With GGA-PBEsol, we obtain for L12 ScAl3 in Pm-3m (using the ScGa3 cell parameters) a mean free path le of conduction electrons at 300 K of 23.49 nm.